Calculated properties

At the B3LYP level, spinel cobalt chromite in Fd-3m shows a magnetic moment per atom of 0.43 Bohr magnetons per atom. As measured, it has a saturation moment per atom of 0.0257 μB (spinel).

At the DFT-PBEsol level, AuHf in P4/nmm shows a volume per atom of 18.8 Å3/atom.